Computed values

## SnCdTl2S4 (space group I-42m, tetragonal)
r²SCAN+rVV10 results
u_rms of S along c at 298 K: 0.128 Å
rms displacement of S perpendicular to c at 298 K: 0.132 Å

## Ag2ZnSnTeS3 (space group Cm)
r²SCAN+rVV10 results
Sn a-axis RMS displacement at 298 K: 0.113 Å
Sn rms displacement from equilibrium along b, ⟨u_b²⟩^(1/2), at 298 K: 0.112 Å
u_rms of Sn along c at 298 K: 0.114 Å
Te a-axis RMS displacement at 298 K: 0.120 Å
Te rms displacement from equilibrium along b, ⟨u_b²⟩^(1/2), at 298 K: 0.145 Å
u_rms of Te along c at 298 K: 0.121 Å

## AlSr2SbTe5 (space group Cmc21, orthorhombic)
r²SCAN+rVV10 results
Sr a-axis RMS displacement at 298 K: 0.107 Å
Sr rms displacement from equilibrium along b, ⟨u_b²⟩^(1/2), at 298 K: 0.138 Å
u_rms of Sr along c at 298 K: 0.141 Å
Al a-axis RMS displacement at 298 K: 0.105 Å
Al rms displacement from equilibrium along b, ⟨u_b²⟩^(1/2), at 298 K: 0.118 Å
u_rms of Al along c at 298 K: 0.117 Å

## HgCu2GeTe3S (space group Cm, monoclinic)
r²SCAN+rVV10 results
S a-axis RMS displacement at 298 K: 0.106 Å
S rms displacement from equilibrium along b, ⟨u_b²⟩^(1/2), at 298 K: 0.109 Å
u_rms of S along c at 298 K: 0.101 Å

## Mg4Se3S (space group R3m, rhombohedral)
r²SCAN+rVV10 results
u_rms of Mg along c at 298 K: 0.123 Å
rms displacement of Mg perpendicular to c at 298 K: 0.122 Å
u_rms of Se along c at 298 K: 0.116 Å
rms displacement of Se perpendicular to c at 298 K: 0.116 Å
u_rms of S along c at 298 K: 0.112 Å
rms displacement of S perpendicular to c at 298 K: 0.110 Å

## VCrY2O8 (space group F222, orthorhombic)
r²SCAN+U results
Y a-axis RMS displacement at 298 K: 0.062 Å
Y rms displacement from equilibrium along b, ⟨u_b²⟩^(1/2), at 298 K: 0.072 Å
u_rms of Y along c at 298 K: 0.071 Å
Cr a-axis RMS displacement at 298 K: 0.058 Å
Cr rms displacement from equilibrium along b, ⟨u_b²⟩^(1/2), at 298 K: 0.070 Å
u_rms of Cr along c at 298 K: 0.072 Å

## SnBaTeO6 (space group P312, trigonal)
DFT-r2SCAN results
u_rms of O along c at 298 K: 0.099 Å
rms displacement of O perpendicular to c at 298 K: 0.091 Å

## α-lead(II) orthovanadate (space group C2, monoclinic)
DFT-r2SCAN results
Pb a-axis RMS displacement at 298 K: 0.123 Å
Pb rms displacement from equilibrium along b, ⟨u_b²⟩^(1/2), at 298 K: 0.131 Å
u_rms of Pb along c at 298 K: 0.133 Å
V a-axis RMS displacement at 298 K: 0.088 Å
V rms displacement from equilibrium along b, ⟨u_b²⟩^(1/2), at 298 K: 0.102 Å
u_rms of V along c at 298 K: 0.093 Å

## Ho(CH3ON)2(HCO2)3 (space group C2, monoclinic)
DFT-r2SCAN results
Ho a-axis RMS displacement at 298 K: 0.083 Å
Ho rms displacement from equilibrium along b, ⟨u_b²⟩^(1/2), at 298 K: 0.098 Å
u_rms of Ho along c at 298 K: 0.093 Å
C a-axis RMS displacement at 298 K: 0.143 Å
C rms displacement from equilibrium along b, ⟨u_b²⟩^(1/2), at 298 K: 0.143 Å
u_rms of C along c at 298 K: 0.132 Å

## MoV2TiO6 (space group R3, rhombohedral)
r²SCAN+U results
u_rms of Ti along c at 298 K: 0.067 Å
rms displacement of Ti perpendicular to c at 298 K: 0.065 Å
u_rms of V along c at 298 K: 0.063 Å
rms displacement of V perpendicular to c at 298 K: 0.065 Å
u_rms of Mo along c at 298 K: 0.056 Å
rms displacement of Mo perpendicular to c at 298 K: 0.059 Å

## InAlSeS2 (space group Cmc21)
r²SCAN+rVV10 results
Se a-axis RMS displacement at 298 K: 0.093 Å
Se rms displacement from equilibrium along b, ⟨u_b²⟩^(1/2), at 298 K: 0.105 Å
u_rms of Se along c at 298 K: 0.107 Å
S a-axis RMS displacement at 298 K: 0.104 Å
S rms displacement from equilibrium along b, ⟨u_b²⟩^(1/2), at 298 K: 0.114 Å
u_rms of S along c at 298 K: 0.095 Å

## TiYSi2O7 (space group C2, monoclinic)
r²SCAN+U results
Y a-axis RMS displacement at 298 K: 0.064 Å
Y rms displacement from equilibrium along b, ⟨u_b²⟩^(1/2), at 298 K: 0.066 Å
u_rms of Y along c at 298 K: 0.085 Å
Ti a-axis RMS displacement at 298 K: 0.059 Å
Ti rms displacement from equilibrium along b, ⟨u_b²⟩^(1/2), at 298 K: 0.065 Å
u_rms of Ti along c at 298 K: 0.070 Å

## Cd4Te3Se (space group Pmm2, orthorhombic)
r²SCAN+rVV10 results
Cd a-axis RMS displacement at 298 K: 0.158 Å
Cd rms displacement from equilibrium along b, ⟨u_b²⟩^(1/2), at 298 K: 0.156 Å
u_rms of Cd along c at 298 K: 0.165 Å
Te a-axis RMS displacement at 298 K: 0.139 Å
Te rms displacement from equilibrium along b, ⟨u_b²⟩^(1/2), at 298 K: 0.134 Å
u_rms of Te along c at 298 K: 0.144 Å

## Ag2SrGeS4 (space group I222, orthorhombic)
DFT-r2SCAN results
Ag a-axis RMS displacement at 298 K: 0.125 Å
Ag rms displacement from equilibrium along b, ⟨u_b²⟩^(1/2), at 298 K: 0.155 Å
u_rms of Ag along c at 298 K: 0.191 Å
Sr a-axis RMS displacement at 298 K: 0.146 Å
Sr rms displacement from equilibrium along b, ⟨u_b²⟩^(1/2), at 298 K: 0.136 Å
u_rms of Sr along c at 298 K: 0.109 Å

## GaAgTeSe (space group I212121, orthorhombic)
r²SCAN+rVV10 results
Ag a-axis RMS displacement at 298 K: 0.205 Å
Ag rms displacement from equilibrium along b, ⟨u_b²⟩^(1/2), at 298 K: 0.174 Å
u_rms of Ag along c at 298 K: 0.184 Å
Ga a-axis RMS displacement at 298 K: 0.123 Å
Ga rms displacement from equilibrium along b, ⟨u_b²⟩^(1/2), at 298 K: 0.123 Å
u_rms of Ga along c at 298 K: 0.117 Å

## Cu2HgSnTe2S2 (space group C2)
r²SCAN+rVV10 results
Sn a-axis RMS displacement at 298 K: 0.102 Å
Sn rms displacement from equilibrium along b, ⟨u_b²⟩^(1/2), at 298 K: 0.109 Å
u_rms of Sn along c at 298 K: 0.110 Å
Te a-axis RMS displacement at 298 K: 0.113 Å
Te rms displacement from equilibrium along b, ⟨u_b²⟩^(1/2), at 298 K: 0.111 Å
u_rms of Te along c at 298 K: 0.111 Å